We ran PBEsol on a (100)-oriented slab of Sc7Y3 (thickness ≈ 8 Å, indexed as {110} in the underlying cubic cell, Zr substituted for the outermost Sc) and found that its work function is 3.16 eV.